DFT (PBEsol) run on PdCo [Cmcm] finished: resistivity at 300 K with current parallel to a = 3.4 μΩ-cm, electrical resistivity along the b axis at 300 K = 3.9 μΩ-cm, c-axis resistivity at 300 K = 3.6 μΩ-cm
DFT (r2SCAN) run on Sn2Zr3ScC2 [P3m1] finished: resistivity at 300 K with current parallel to a = 18 μΩ-cm, c-axis resistivity at 300 K = 59 μΩ-cm